compound; case; method; remark; result
H/Si0.5Ge0.5(100)-(2×1) with two H per dimer, one on each atom; "surface Si atom (bonded to H, Ge and Si, and to C of the adsorbate; 0.1 Å below the adsorbate-free surface's top heavy atom) beside reacted InMe3 (split into CH3In (on Ge) and 2 × CH3 (on Si)), coverage 0.82 per nm²"; HSE06 ΔSCF on r²SCAN+rVV10 geometries; "its lab check passed, but had no case like this; one random arrangement of the alloy; other products may be lower"; "silicon 2p3/2 ionisation energy referred to the adsorbate-free surface's vacuum level after calibration against a single measured line 104.32 eV; Si 2p3/2 BE shift from the substrate signal 0.31 eV"
bare Ru(0001) slab; "Si atom (in C4H12N2Si; bonded to 2 N, and to 2 Ru of the surface) of reacted SiH2(NMe2)2 (split into C4H13N2Si (on Ru) and H (on Ru)), coverage 0.99 per nm²"; PBEsol ΔSCF on r²SCAN+rVV10 geometries; "its lab check passed, but had no case like this; other products may be lower"; Si 2p3/2 binding energy (referenced to the Fermi level, calibrated to one measured line) 100.11 eV
clean Si(100)-p(2×2) with buckled dimers; "surface Si atom (bonded to 3 Si, and to Br of the adsorbate; 0.3 Å below the adsorbate-free surface's top heavy atom; one of 2 alike) beside reacted Br2 (split into 2 × Br (on Si)), coverage 0.85 per nm²"; HSE06 ΔSCF on r²SCAN+rVV10 geometries; "its lab check passed, but had no case like this; other products may be lower"; "silicon 2p3/2 ionisation energy referred to the adsorbate-free surface's vacuum level after calibration against a single measured line 105.02 eV; Si 2p3/2 BE shift from the substrate signal 0.72 eV"
dehydrated a-SiO2 surface carrying free OH groups (1.4 per nm²) alongside strained, exposed Si atoms; Si atom (bonded to 3 O and C, and to O of the surface) of intact adsorbed Si(nPr)(OMe)3, coverage 0.69 per nm²; r²SCAN ΔSCF on r²SCAN+rVV10 geometries; "its lab check passed, but had no case like this; one small patch, and a learned potential made the glass; the surface is metastable, as it has a lower form"; "silicon 2p3/2 ionisation energy referred to the adsorbate-free surface's vacuum level after calibration against a single measured line 108.65 eV; Si 2p3/2 BE shift from the substrate signal -0.16 eV; Si 2p3/2 initial-state shift vs. the substrate line 0.14 eV; screening component of the substrate-referenced silicon 2p3/2 binding-energy shift -0.30 eV"
a-Si3N4 with 4.3 NH2/nm² and 4.3 NH/nm²; "surface Si atom (bonded to 5 N, and to F of the adsorbate; 3.0 Å below the adsorbate-free surface's top heavy atom) beside reacted NF3 (split into N2 (with N from the slab, with no bond to the surface), 2 × F (on Si) and HF (with H from the slab, with no bond to the surface)), coverage 0.86 per nm²"; PBEsol ΔSCF on r²SCAN+rVV10 geometries; "its lab check passed, but had no case like this; one small patch, and a learned potential made the glass; the surface is metastable, as it has a lower form; other products may be lower"; "silicon 2p3/2 ionisation energy referred to the adsorbate-free surface's vacuum level after calibration against a single measured line 105.54 eV; Si 2p3/2 BE shift from the substrate signal 0.43 eV"
bare NiSi (010) substrate (Pnma axes, b < a, c); "surface Si atom (bonded to 4 Ni and Si, and to C of the adsorbate; 0.2 Å above the adsorbate-free surface's top heavy atom; one of 2 alike) beside reacted AlMe3 (split into C2H6Al (on Ni and Si) and CH3 (on Si)), coverage 0.89 per nm²"; r²SCAN ΔSCF on r²SCAN+rVV10 geometries; "its lab check passed, but had no case like this; the thin slab distorts; the surface is metastable, as it has a lower form; other products may be lower"; "Si 2p3/2 binding energy (referenced to the Fermi level, calibrated to one measured line) 99.24 eV; Si 2p3/2 BE shift from the substrate signal -0.32 eV; Si 2p3/2 initial-state shift vs. the substrate line -0.43 eV; screening component of the substrate-referenced silicon 2p3/2 binding-energy shift 0.11 eV"
bare C54-TiSi2(001); "surface Si atom (bonded to 3 Si and 4 Ti, and to O of the adsorbate; level with the adsorbate-free surface's top heavy atom) beside intact adsorbed HCOOH, coverage 0.64 per nm²"; PBEsol ΔSCF on r²SCAN+rVV10 geometries; "its lab check passed, but had no case like this; the thin slab distorts; the surface is metastable, as it has a lower form"; "Si 2p3/2 binding energy (referenced to the Fermi level, calibrated to one measured line) 99.92 eV; Si 2p3/2 BE shift from the substrate signal 0.76 eV"
gaseous (hexafluoroacetylacetonato)(vinyltrimethylsilane)copper (Cu(hfac)(vtms)); Si atom (bonded to 4 C), isolated molecule; PBEsol ΔSCF on r²SCAN+rVV10 geometries; its lab check passed, but lacked some of these elements; "binding energy Eb of the silicon 2p3/2 level with respect to the vacuum level on a scale anchored to one measured peak 105.99 eV; Si 2p3/2 binding energy shift relative to Si bonded to 4 H in gas-phase SiH4 -1.11 eV"
pristine CoSi2(111) terminated by a complete Si–Co–Si triple layer; "surface Si atom (bonded to 3 Co and 2 Si, and to N and Sn of the adsorbate; 0.1 Å above the adsorbate-free surface's top heavy atom) beside reacted Sn(NMe2)4 (split into C6H18N3Sn (on Co and Si) and C2H6N (on Si)), coverage 0.91 per nm²"; RPBE ΔSCF on r²SCAN+rVV10 geometries; "its lab check passed, but had no case like this; other products may be lower"; "Si 2p3/2 binding energy (referenced to the Fermi level, calibrated to one measured line) 99.59 eV; Si 2p3/2 BE shift from the substrate signal 0.10 eV"
OH-terminated m-HfO2(-111) (terminal OH: 2.3 nm⁻², bridging OH: 2.3 nm⁻²); "Si atom (in Cl3Si; bonded to 3 Cl, and to 2 O of the surface) of reacted SiCl4 (split into Cl3Si (on Hf and O) and Cl (on Hf)), coverage 0.76 per nm²"; HSE06 ΔSCF on r²SCAN+rVV10 geometries; "its lab check passed, but had no case like this; other products may be lower"; silicon 2p3/2 ionisation energy referred to the adsorbate-free surface's vacuum level after calibration against a single measured line 108.64 eV
Al2O3(0001) (α phase, clean surface); Si atom (bonded to 2 H and 2 Cl) of intact adsorbed SiH2Cl2, coverage 0.73 per nm²; HSE06 ΔSCF on r²SCAN+rVV10 geometries; "its lab check passed, but had no case like this; at best metastable, as a reacted form is lower"; silicon 2p3/2 ionisation energy referred to the adsorbate-free surface's vacuum level after calibration against a single measured line 108.70 eV